| Formula | Space group | Theory | Result |
|---|---|---|---|
| SnP4O12(001) surface | #60 | r²SCAN | surface formation energy 0.72 J/m^2 |
| NdBi2O4Cl | P4/mmm | r2SCAN+rVV10 | compression modulus 79 GPa |
| Nb12Na3O31 | #6 | r²SCAN | computed VBM–CBM gap 1.33 eV |
| In4SbAs3 | #215 | r2SCAN+rVV10, harmonic | lowest r2SCAN vibrational frequency among modes that double the unit cell (negative for an imaginary mode) 38 cm^-1; r2SCAN wavenumber of the highest optical mode at Γ excluding the non-analytical term 207 cm^-1; r2SCAN-calculated lowest optical vibrational frequency at Γ (minus sign for imaginary modes) 47 cm^-1; mode-averaged phonon frequency ω_avg from the r2SCAN meta-GGA 138 cm^-1; zero-point energy (ZPE) calculated with r2SCAN 25.7 meV/atom; ω_upper/ω_lower of the lowest phonon gap (r2SCAN, 1 if none) 1 |